{"compound": "Mg4SeSTe2", "space_group": "Ama2", "method": "evGW@r2SCAN", "theoretical bandgap energy [eV]": 3.67}
{"compound": "Pb7STe6", "space_group": "C2/m", "method": "DFT-PBEsol", "volume [Å³/atom]": 32.1}
{"compound": "ZrPt2Se6", "space_group": "C2/m", "system": "+1.2% equibiaxial strain in (001)", "method": "HSE06+D3", "theoretical smallest valence-to-conduction band gap at the same k-point [eV]": 1.203, "hole conductivity effective mass (directional harmonic mean) [m_e]": 0.467}
{"compound": "Li3NpSe4", "space_group": "Fmmm", "method": "DFT-PBEsol", "remark": "doubtful", "maximum spin magnetic moment on a single atom [μB]": 2.418}